According to DFT-r2SCAN, La(OH)2Br (space group P21/m, monoclinic) has a calculated min. direct gap of 4.58 eV.

At the DFT-PBE level, gamma′-trinickel aluminide shows a cell volume per atom of 11 Å³ per atom.

At the r2SCAN+rVV10 level, a (01-13)-oriented surface of lithium cerium nitride (Li2CeN2) (space group P-3m1, trigonal) shows a surface formation energy of 1.1 J/m^2.

According to band alignment (HSE06, as a correction to r2SCAN+rVV10), a (2-1-12)-oriented surface of sodium calcium bismuth chloride (NaCaBiCl6) (space group P312, trigonal) (against: GaAs) has a HSE06 conduction band offset relative to GaAs of 0.70 eV, a HSE06 hole injection barrier from GaAs of 2.59 eV and a HSE06 limiting barrier height for carriers from GaAs of 0.70 eV.

At the HSE06 defect energies in mass action level, WS2 with Nb impurities at 10^18.7 cm⁻³, grown at 900 °C under conditions corresponding to 0.65 on a scale from anion-poor (0) to anion-rich (1) (remark: an upper limit) shows a log₁₀ of the concentration of compensating charges in cm⁻³ of 12.

At the r2SCAN+rVV10 level, KSiHS(001) surface (space group C2/m, monoclinic) shows a surface formation energy of 0.3 J/m^2.

At the DFT-r2SCAN level, intermetallic Hf8Ni9Sn8 (space group F-43m, cubic) shows a cell volume per atom of 18 Å³ per atom.

At the HSE06+D3 level, bismuth(III) chloride (BiCl3) (space group P-1, triclinic) shows a magnetic moment per atom of 0.0 μB per atom.